First-principles data

Task: estimate the PBEsol+D3 result for Al$_2$In$_2$P$_2$AsSb in P1.
Answer: harmonic average of the effective mass of holes over crystal directions 0.158 mₑ

Q: What does HSE06+D3(BJ) give for BaSrTeBr2 in P2/m?
A: The harmonic average of the effective mass of holes over crystal directions is 0.770 mₑ, the isotropic shear modulus μ (Hill approximation) is 10.07 GPa, the Young's modulus (Voigt–Reuss–Hill average) is 26.09 GPa, the frequency of the highest optical mode at Γ in the computed cell is 153.3 cm⁻¹, the mixing enthalpy with respect to R-3m Sr$_2$TeBr$_2$ and R-3m Ba$_2$TeBr$_2$ is 2.965 meV atom⁻¹ and the Poisson's ratio (Hill) is 0.295.

Task: estimate the r2SCAN+SOC result for SrLaS2F in P4/nmm.
Answer: harmonic average of the effective mass of holes over crystal directions 1.467 mₑ

Task: estimate the PBEsol result for Cd$_4$SSe$_2$Te in I-42m.
Answer: harmonic average of the effective mass of holes over crystal directions 0.168 mₑ, isotropic shear modulus μ (Hill approximation) 15.53 GPa, Young's modulus (Voigt–Reuss–Hill average) 42.31 GPa, elastic tensor component C$_{11}$ 63.18 GPa, elastic tensor component C$_{12}$ 45.03 GPa and elastic tensor component C$_{13}$ 45.22 GPa

Task: estimate the TM result for Ca3SiO5 in P-43m (remark: doubtful).
Answer: harmonic average of the effective mass of holes over crystal directions 2.498 mₑ

Task: estimate the HSE06 result for YTeF in Cmcm.
Answer: harmonic average of the effective mass of holes over crystal directions 0.427 mₑ, isotropic shear modulus μ (Hill approximation) 23.20 GPa, Young's modulus (Voigt–Reuss–Hill average) 59.71 GPa, frequency of the highest optical mode at Γ in the computed cell 424.9 cm⁻¹, Poisson's ratio (Hill) 0.287 and longitudinal sound speed in the polycrystalline material 3.853 km s⁻¹

Task: estimate the MS1 result for Ca$_2$IrH$_5$ in I4mm.
Answer: harmonic average of the effective mass of holes over crystal directions 1.015 mₑ

Task: estimate the SCAN result for NaAg$_3$SiSe$_4$ in P-43m.
Answer: harmonic average of the effective mass of holes over crystal directions 0.645 mₑ

Q: What does mTASK give for SrSn$_3$S$_4$ in R-3m?
A: The harmonic average of the effective mass of holes over crystal directions is 0.185 mₑ.

Task: estimate the LDA result for AgAlSiTe$_3$Se in P1 (remark: doubtful).
Answer: harmonic average of the effective mass of holes over crystal directions 0.322 mₑ

Task: estimate the AM05 result for MgAs$_2$ in I4$_1$22.
Answer: harmonic average of the effective mass of holes over crystal directions 0.285 mₑ

Q: What does PBEsol give for AgAuAlAsS$_4$ in P1?
A: The harmonic average of the effective mass of holes over crystal directions is 1.373 mₑ, the isotropic shear modulus μ (Hill approximation) is 16.79 GPa, the Young's modulus (Voigt–Reuss–Hill average) is 44.29 GPa, the frequency of the highest optical mode at Γ in the computed cell is 480.1 cm⁻¹, the Poisson's ratio (Hill) is 0.319 and the longitudinal sound speed in the polycrystalline material is 3.452 km s⁻¹.

Task: estimate the r2SCAN+rVV10 result for K$_2$PbGeBr$_6$ in R3.
Answer: harmonic average of the effective mass of holes over crystal directions 0.357 mₑ

Task: estimate the optB88-vdW result for KIrTe$_2$ in P-3m1.
Answer: harmonic average of the effective mass of holes over crystal directions 1.274 mₑ, isotropic shear modulus μ (Hill approximation) 28.47 GPa, Young's modulus (Voigt–Reuss–Hill average) 71.88 GPa, elastic tensor component C$_{11}$ 104.0 GPa and elastic tensor component C$_{12}$ 37.80 GPa

Q: What does r2SCAN+D3(BJ)-ATM give for RbCa$_2$O$_6$At in R-3 (remark: doubtful)?
A: The harmonic average of the effective mass of holes over crystal directions is 4.469 mₑ.

Task: estimate the r2SCAN+SOC result for Ag$_2$CaSnCl$_6$ in R3 (remark: doubtful).
Answer: harmonic average of the effective mass of holes over crystal directions 1.770 mₑ

Q: What does HISS give for BaCoAsO$_6$ in P312 (remark: doubtful)?
A: The harmonic average of the effective mass of holes over crystal directions is 1.623 mₑ.

Task: estimate the SCAN+rVV10 result for MgLu$_2$SiO$_6$ in R-3 (remark: doubtful).
Answer: harmonic average of the effective mass of holes over crystal directions 2.175 mₑ

Q: What does r2SCAN give for Cu2ZnTiS2Se2 in Fmm2?
A: The harmonic average of the effective mass of holes over crystal directions is 0.964 mₑ.

Task: estimate the PBEsol result for Al3PAsSb in P3m1.
Answer: harmonic average of the effective mass of holes over crystal directions 0.247 mₑ, isotropic shear modulus μ (Hill approximation) 36.50 GPa, Young's modulus (Voigt–Reuss–Hill average) 92.85 GPa, elastic tensor component C$_{11}$ 122.3 GPa and elastic tensor component C$_{12}$ 42.34 GPa

Q: What does LDA give for MgGeO$_2$ in P6$_3$mc (remark: doubtful)?
A: The harmonic average of the effective mass of holes over crystal directions is 1.254 mₑ.

Task: estimate the PBEsol+D3 result for AgGaSeTe in Cc (remark: doubtful: this method may have relaxed the cell to another structure than the given one).
Answer: harmonic average of the effective mass of holes over crystal directions 0.115 mₑ

Q: What does AM05 give for HfTiN$_2$S in I4mm?
A: The harmonic average of the effective mass of holes over crystal directions is 0.460 mₑ, the isotropic shear modulus μ (Hill approximation) is 21.84 GPa, the Young's modulus (Voigt–Reuss–Hill average) is 62.18 GPa, the elastic tensor component C$_{11}$ is 175.4 GPa and the elastic tensor component C$_{12}$ is 119.2 GPa.

Q: What does rVV10 give for SnGeBi$_2$Te$_5$ in R3m (remark: doubtful: the gap is so narrow that the bands may be inverted)?
A: The harmonic average of the effective mass of holes over crystal directions is 0.390 mₑ.

Task: estimate the PBEsol result for ZnTiO3 in Cmc21 (remark: doubtful).
Answer: harmonic average of the effective mass of holes over crystal directions 1.745 mₑ

Task: estimate the HISS+SOC result for Ga$_2$ZnGeO$_6$ in R3 (remark: doubtful).
Answer: harmonic average of the effective mass of holes over crystal directions 2.388 mₑ

Q: What does PBEsol give for Ba$_4$Sn$_3$GeO$_{12}$ in P1?
A: The harmonic average of the effective mass of holes over crystal directions is 4.259 mₑ, the isotropic shear modulus μ (Hill approximation) is 27.42 GPa, the Young's modulus (Voigt–Reuss–Hill average) is 69.02 GPa, the frequency of the highest optical mode at Γ in the computed cell is 761.4 cm⁻¹, the Poisson's ratio (Hill) is 0.258 and the longitudinal sound speed in the polycrystalline material is 3.945 km s⁻¹.

Q: What does LMBJ give for KLi$_2$Sb in Amm2 (remark: doubtful)?
A: The harmonic average of the effective mass of holes over crystal directions is 0.523 mₑ.

Task: estimate the HLE17 result for ScAgS$_2$ in P3m1.
Answer: harmonic average of the effective mass of holes over crystal directions 0.566 mₑ

Q: What does r2SCAN give for CsAlS$_2$ in Ama2 (remark: doubtful)?
A: The harmonic average of the effective mass of holes over crystal directions is 3.342 mₑ.

Q: What does vdW-DF give for K$_2$NaI$_3$ in Immm?
A: The harmonic average of the effective mass of holes over crystal directions is 1.098 mₑ, the isotropic shear modulus μ (Hill approximation) is 7.78 GPa, the Young's modulus (Voigt–Reuss–Hill average) is 20.01 GPa, the Poisson's ratio (Hill) is 0.286, the longitudinal sound speed in the polycrystalline material is 2.874 km s⁻¹ and the shear sound speed (polycrystalline) is 1.573 km s⁻¹.

Task: estimate the r2SCAN result for SrCaAuAs in F-43m.
Answer: harmonic average of the effective mass of holes over crystal directions 0.147 mₑ